Task: estimate the LAK with a full core hole on r²SCAN geometries result for an O atom (of a hydroxyl; neighbours Ga at 2.04 Å (which has 5 O), In at 2.22 Å (6 O), In at 2.41 Å (6 O); H at 0.972 Å; 0.97 Å from the defect) at interstitial H (charge +1; as a hydroxyl; nearest metals Ga at 2.5 Å, In at 2.6 Å, In at 2.8 Å, In at 3.1 Å and In at 3.3 Å) in amorphous In-Ga-Zn-O (In:Ga:Zn = 3:2:1) (remark: such values missed their lab check; a learned potential made the glass).
Answer: O K-edge absorption onset shift relative to the same atom without the defect 1.94 eV and defect-induced shift of the same atom's O K-edge absorption centroid 0.80 eV

Task: estimate the r2SCAN meta-GGA result for an O atom (bonded to 1 Ga and 2 Zn; 3.11 Å from the defect) at an O vacancy holding one H (charge -1; as H on metal; the missing O was bonded to 2 In, 1 Ga and 1 Zn; nearest metals In at 1.8 Å, In at 2.2 Å, Ga at 2.4 Å, Zn at 2.8 Å and Zn at 3.4 Å) in amorphous In-Ga-Zn-O (In:Ga:Zn = 2:1:3) (remark: such values missed their lab check; a learned potential made the glass; it may ionize in a larger cell; metals trap two of the electrons, and in HSE06 such forms are almost never as stable as charge +1; includes a lasting rearrangement of the glass).
Answer: ¹⁷O NMR quadrupolar coupling parameter C_Q 3.12 MHz and asymmetry parameter η of the electric field gradient tensor 0.49

Task: estimate the r²SCAN+rVV10 on rev-vdW-DF2 geometries result for an ordered monolayer of the phosphonic acid C7H9O3P (R-PO(OH)2 → RPO3H* + ½ H2, R = benzyl) on bare TiN(100) (4.48 molecules per nm², 2 per cell) (remark: this kind of calculation missed its lab check; such changes were mostly too negative).
Answer: ΔΦ 0.74 eV

Q: What does HSE06 hybrid DFT give for the point defect Ni_Al in AlGa3P4 (space group P-43m) (ordered phase of the alloy) (remark: this method missed its lab check on levels)?
A: The zero-phonon line for hole capture in charge state -2 is 1.68 eV, the structural relaxation energy after a defect of charge -2 captures a hole is 0.17 eV, the avg. phonon energy (h⁺ capture at q = -2) is 29 meV, the Huang–Rhys factor (lower bound) for hole capture in the -2 charge state is 6.0, the classical NMP hole-capture barrier (initial charge state -2) is 3.26 eV and the luminescence band maximum for radiative capture of a hole by the defect with charge -2 is 1.51 eV.

Task: estimate the r²SCAN on r²SCAN+rVV10 geometries result for a surface Ir atom (bonded to 9 Ir, and to N of the adsorbate; 0.2 Å above the adsorbate-free surface's top heavy atom; one of 2 alike) beside intact adsorbed Hf(NEtMe)4 on clean (111) surface of iridium (surface concentration Γ = 0.63 nm⁻²).
Answer: Bader charge on Ir in the ground state 0.13 e and atoms-in-molecules (AIM) charge on Ir with the core vacancy present and its charge counted -0.03 e

Task: estimate the r²SCAN+rVV10 result for a gain peak (mostly the antisymmetric deformation of CH3 bonded to C) in the infrared difference spectrum (after less before, reacting groups only, field normal to the surface, 20 cm-1 line width) of the step Si-H* + Ru(EtCp)(dmpd) → Si-Ru(EtCp)* + Hdmpd (dmpd = 2,4-dimethylpentadienyl) on H/Si(100)-(2×1) at 1 ML coverage (one H on each dimerized Si) (cell area 1.2 nm²) (remark: not checked against measurements; the product may have lower forms).
Answer: per-cell gain in infrared absorption intensity, given as that of one equally tall line 1.2 km/mol

Task: estimate the r2SCAN meta-GGA result for AlAs (space group F-43m) (uniaxial tension along [100] superimposed on a constant hydrostatic pressure of 8 GPa, other stress components relaxed, stress and strain relative to the hydrostatic state) (remark: not checked against measurements; approximate; only a few wavevectors were tested).
Answer: ideal strength (true stress, limited by elastic instability) 23.7 GPa and tensile ε_eng at instability onset 20.8 %

Task: estimate the RPBE + defect scattering theory result for N_i–v_Mo in Al8Mo3 (space group C2/m) (empty 2a Mo site, setting with β = 101°) (remark: not checked against measurements; only the initial slope, as a whole at.% may add far less; may not be converged with the cell's size).
Answer: orientationally averaged specific residual resistivity (dilute limit) 2430 μΩ cm per at.%

Q: What does DD-PBE0 on HSE06 geometries give for Fe_Ga–Zn_Ga in monoclinic Ga2O3 (charge +1, spin 3/2, on the Ga site with 4 O at a mean 1.84 Å and the Ga site with 6 O at a mean 2.00 Å, about C1 symmetry, nucleus: O with 1 Fe at 1.90 Å and 3 Ga at 1.92 to 2.17 Å, 1.9 Å from the atom with the most spin) (remark: the ground state is unsure)?
A: The isotropic hyperfine parameter a for ¹⁷O is -2.17 MHz, the electron–nuclear dipolar coupling constant T for ¹⁷O (A∥ = A_iso + 2T) is 5.24 MHz, the ¹⁷O quadrupole coupling constant is -5.54 MHz and the Voronoi spin population of the atom is -0.078 electrons.

Task: estimate the optB88-vdW on rev-vdW-DF2 geometries result for an ordered monolayer of the phosphonic acid C12H27O3P (R-PO(OH)2 → RPO3H* + H*, R = dodecyl, H* on a surface anion) on clean rutile SnO2 (110) surface (remark: not checked against measurements; sensitive to the slab's thickness; a small difference, which magnifies errors; at one density or more, a proton has passed between the heads, so the equation gives their average form; at one density or more, protons moved, so the layer isn't quite the equation's product).
Answer: differential reaction energy per molecule from 2.33 to 3.11 molecules/nm² (negative = favorable) -3.7 eV

Q: What does rev-vdW-DF2//r²SCAN+rVV10 give for a neutral Se atom on As's site in clean GaAs(001)-c(4×4)β (1.28 nm² cell) (remark: r2SCAN+rVV10 missed its lab check; may include the trapping of the dopant's carrier; the dopant has lost some of that site's bonds)?
A: The segregation energy from the eighth atomic layer to the second atomic layer (a fourfold site next to two anions) (negative if favourable) is -0.06 eV and the segregation energy from the eighth atomic layer to the second atomic layer (a threefold site next to one anion) (negative if favourable) is -0.55 eV.

Task: estimate the rev-vdW-DF2 result for gaseous Mg(C11H25N2Si)2 (C11H25N2Si has SMILES CC(C)[N-][Si](C)(C)CN1CCCCC1) (derived from the crystal (space group P21/c, 4 formula units per primitive cell)).
Answer: net dipole moment 4.00 D and average Mg–N bond length 2.124 Å

Q: What does RPBE//rev-vdW-DF2 give for NH2* on Al/Cu-terminated η2-CuAl(001), Miller indices in the b < c < a setting (remark: the same calculation in rev-vdW-DF2 missed its lab check)?
A: The formation energy referenced to gas-phase NH3 and H2 is -0.86 eV.

Q: What does HISS give for a vacant O site near the amorphous SiO2/monolayer MoS2 interface (within a-SiO2, 4.0 Å beyond interface 2, first shell of 2 Si) (remark: one site in one model; one charge is only metastable; the same calculation in HSE06 missed its lab check)?
A: The (+2/+1) charge transition level above the VBM of monolayer MoS2 is -0.11 eV, the (+2/0) charge transition level above the VBM of monolayer MoS2 is -0.27 eV and the (+1/0) charge transition level above the VBM of monolayer MoS2 is -0.42 eV.

Task: estimate the r²SCAN+rVV10 result for a neutral N atom on Ge's site in Ge(001)-(2×1)-Cl surface (1.28 nm² surface cell) (remark: this method missed its lab check; includes a rearrangement of the surface).
Answer: second-layer (first subsurface layer) segregation energy, referenced to the ninth layer, negative if favourable -0.77 eV, segregation energy from the ninth to the third atomic layer (between the dimer rows), negative if favourable 0.21 eV and fourth-layer segregation energy between the dimer rows, referenced to the ninth layer, negative if favourable 0.15 eV

Task: estimate the r²SCAN molecular dynamics result for one impact of a neutral 25 eV Ar atom on hydroxylated monoclinic HfO2(-111), with 2.3 terminal OH and 2.3 bridging OH per nm², after adding 3.1 HF per nm² (normal incidence, impact line 0.31 Å from a Hf atom 2.1 Å below the top and 1.68 Å from an O atom 1.6 Å below the top, slab at 0 K) (remark: one trajectory, not a mean).
Answer: maximum depth d_max of Ar below the topmost host atom (negative above it) 0.58 Å, projectile–F distance of closest approach 2.87 Å, projectile–H distance of closest approach 2.80 Å, projectile–Hf distance of closest approach 1.58 Å, projectile–O distance of closest approach 2.07 Å and peak recoil kinetic energy of any single O atom in the slab 0.76 eV

Task: estimate the RPBE//r²SCAN+rVV10 result for the ligand transfer F* + SiCl(CH3)3 → Cl* + SiF(CH3)3, which hands Cl to a top Hf atom (originally bonded to 6 F) on (100) HfF4 (1.52 nm² surface cell) (remark: r2SCAN+rVV10 missed its lab check on barriers; a more strongly bound state lies off this path).
Answer: maximum energy climb along the path through desorption, from any state to a later one 1.06 eV

Q: What does rev-vdW-DF2 give for solid Mo(C5H4tBu)2H2 (molecular crystal, space group P-1, 2 formula units per primitive cell) (remark: this method missed its lab check on differences between like compounds)?
A: The zero-point energy change on sublimation is -3.7 kJ mol⁻¹.

Q: What does rev-vdW-DF2 give for the splitting of surface-bound N2O into surface-bound N2 and one O adatom on Ru(0001) with C6H5C2H5 preadsorbed at an areal density of 1.3 nm⁻² (1.59 nm² cell, PhEt: ethylbenzene)?
A: The length of the breaking N-O bond in the transition state is 1.68 Å, the magnitude of the imaginary frequency at the transition state in the rigid-slab approximation is 438 cm-1, the q_Bader(ads) at the TS is -1.30 e and the ZPE correction to the forward barrier is -0.03 eV.

Q: What does DD-RSH-CAM give for interstitial Si in Ge4Se3S (space group P-1) (an ordered alloy)?
A: The Si–S nearest-neighbour bond length for charge +4 is 2.14 Å, the Si–S nearest-neighbour bond length for charge +2 is 2.14 Å, the Si–S nearest-neighbour bond length for charge 0 is 2.15 Å and the Si–S nearest-neighbour bond length for charge -2 is 2.12 Å.

Task: estimate the PBEsol ΔSCF on r²SCAN+rVV10 geometries result for a surface O atom (bonded to Si, and to Si of the adsorbate; 0.3 Å below the adsorbate-free surface's top heavy atom) beside the adsorbed product of the step O-Si(OEt)3* → O-SiH(OEt)2* + MeCH=O (earlier: Si(OEt)4 binds at O-H and loses OEt as EtOH) on (101) surface of α-cristobalite SiO2 with a single-silanol density of 4.9 nm⁻² (surface concentration Γ = 0.61 nm⁻²) (remark: its lab check passed, but had no case like this; the product may have lower forms).
Answer: O 1s BE (vs. E_vac of the adsorbate-free surface, one-point calibration to experiment) 538.14 eV and ΔBE(O 1s) vs. the substrate peak 0.20 eV

Q: What does DFT-LDA give for HfO2:Y (Pca2₁, 6.25% cation-site substitution, 1.56% of O sites vacant for charge balance) ((001)-oriented film at -3% epitaxial strain, biaxial, one Hf30Y2O63 special quasirandom structure, uniform switching through the Pbcm phase, oxygen ions passing through the cation planes) (remark: the same calculation in r2SCAN+rVV10 missed its lab check; real films switch at far lower fields)?
A: The intrinsic coercive field from max. dE/dP along the path, forward switching is 20.8 MV/cm and the E_c,int from the path's maximum slope, backward direction is 19.9 MV/cm.

Q: What does a mean-field microkinetic model on optB88-vdW//rev-vdW-DF2 (worse than guessing on published processes) give for thermal ALD of RuAl on Al-terminated RuAl(100) from Ru(acac)2(CO)2, then Al(CH3CH(CH2)CH3)3 (doses: 10 Pa for 2 s then 100 Pa for 10 s, with 5 s purges, acac: acetylacetonate) (remark: this model missed its lab check; the precursor already loosens a ligand as it lands; the model has no sink for the precursor's carbon, so any that stays limits growth; no growth of RuAl, with solid Al2O3 favoured; that may be false, as this functional puts deposition too far uphill; the co-reactant alone keeps depositing its own metal)?
A: The net Al deposition per ALD cycle at 300 °C is 0.17 atoms/nm² and the net Ru deposition per ALD cycle at 300 °C is 0.00 atoms/nm².

Task: estimate the PBEsol on r²SCAN+rVV10 geometries result for a shorted capacitor of polar (Pca21) Hf0.5Zr0.5O2 (001) between Si-ended CoSi2(001) electrodes (8 cation planes thick, ordered alloy, fluorite-type CoSi2 strained to fit the film, abrupt single-domain model, polarization counted from cubic fluorite, with 1/2 O removed for each outermost cation at its top interface, at the top electrode) (remark: the same calculation in r2SCAN+rVV10 missed its lab check; the electrode is strained by up to 5.1%; includes any change in the interface's bonding).
Answer: n-type SBH difference between polarization states (away from minus toward the electrode) 0.38 eV